Computed values

Within r2SCAN+rVV10, a monoclinic Fe5O8(110) slab in C2/m, monoclinic (film 9.5 angstroms in thickness) is found to have an electron work function of 5.72 eV. Within DFT-r2SCAN, the (100) surface of TlSbO4 in Cmmm (10.3 Å film) is found to have an electron work function of 7.13 eV. Within WC, the (110) surface of Ta2AuAl in P4mm (4.0 Å film) is found to have an electron work function of 4.30 eV. Within optB86b-vdW, a tetragonal Ni3Fe(110) slab in P4/mmm, tetragonal (film 7.0 angstroms in thickness) is found to have an electron work function of 4.92 eV. Within v2-sregTM, a tetragonal Hf2RhZn(110) slab in P4/mmm, tetragonal (film 11.6 angstroms in thickness) is found to have an electron work function of 4.26 eV. Within DFT-PBEsol, a monoclinic W4Ni3(010) slab in Cm, monoclinic (film 5.3 angstroms in thickness) (remark: doubtful: the cells may differ in a second way, such as a distortion that only some of them made, so their differences needn't come from the stated change) is found to have an electron work function of 4.38 eV. Within DFT-r2SCAN, a (100)-oriented surface of tetragonal trititanium aluminide (Ti3Al) in I4/mmm, tetragonal (film 5.9 angstroms in thickness) is found to have an electron work function of 3.81 eV. Within DFT-r2SCAN, a tetragonal HfNbAg(001) slab in P4/nmm, tetragonal (film 9.6 angstroms in thickness) is found to have an electron work function of 3.86 eV. Within DFT-r2SCAN, a (110) film of Sc3BC3 (about 12 Å thick (on the ordered crystal's own axes)) is found to have an electron work function of 3.75 eV. Neutral antisite Re on the Zr sublattice (Re_Zr) in a sheet of ZrReS4 (supercell size: 36 atoms) was studied in DFT-r2SCAN, where its electron work function equals 5.71 eV. a tetragonal Fe2Co(110) slab in I4/mmm, tetragonal (film 4.0 angstroms in thickness) was studied in DFT-HSE06 (remark: doubtful: the cells may be in different spin or electronic states, so their differences needn't come from the stated change), where its electron work function equals 4.85 eV. Within DFT-HSE06, a tetragonal Ti4Mo(100) slab in I4/m, tetragonal (film 10.7 angstroms in thickness) is found to have an electron work function of 3.75 eV. Within N12, a film with its surfaces parallel to the (11-20) planes of ScInAl (thickness ~14 Å, Cd replacing the outermost Al atoms) is found to have an electron work function of 4.00 eV. a monoclinic Bi3Te2Se2(110) slab in C2/m, monoclinic (film 12.5 angstroms in thickness) was studied in BEEF-vdW, where its electron work function equals 4.28 eV. a trigonal RhNi2Te6(11-20) slab in P-31m, trigonal (film 6.7 angstroms in thickness) was studied in DFT-HSE06, where its electron work function equals 5.20 eV. a monoclinic Mg3ZnAl(100) slab in C2/m, monoclinic (film 10.4 angstroms in thickness) was studied in rev-vdW-DF2, where its electron work function equals 3.57 eV. Within DFT-PBEsol, a tetragonal ScCoC2(100) slab in P4/nmm, tetragonal (film 11.6 angstroms in thickness) is found to have an electron work function of 3.98 eV. A film with its surfaces parallel to the (001) planes of Fe2Ir5Ni2 (thickness t ≈ 11 Å (ordered-cell indices), Mn substitution at the outermost Fe sites) was studied in DFT-r2SCAN, where its electron work function equals 4.99 eV. Within r2SCAN+D3(BJ)-ATM+SOC, a monoclinic FrCuAs(010) slab in C2/m, monoclinic (film 4.1 angstroms in thickness) is found to have an electron work function of 2.83 eV. a trigonal Mo2Al(10-11) slab in P-3m1, trigonal (film 11.0 angstroms in thickness) was studied in v2-sregTM, where its electron work function equals 3.96 eV. a monoclinic Ba4Sr3Ca2(010) slab in C2/m, monoclinic (film 6.7 angstroms in thickness) was studied in vdW-DF3-opt2, where its electron work function equals 2.65 eV. A film with its surfaces parallel to the (100) planes of LaAg4Al2 (thickness t ≈ 10 Å (ordered-cell indices), Li substitution at the outermost Ag sites) was studied in DFT-HSE06, where its electron work function equals 2.84 eV. Within DFT-r2SCAN, a hexagonal Zr3Ti3GeSi2(10-10) slab in P-62m, hexagonal (film 12.2 angstroms in thickness) is found to have an electron work function of 3.61 eV. The (110) surface of In8Sn3 in C2/m (4.3 Å film) was studied in DFT-r2SCAN, where its electron work function equals 4.16 eV.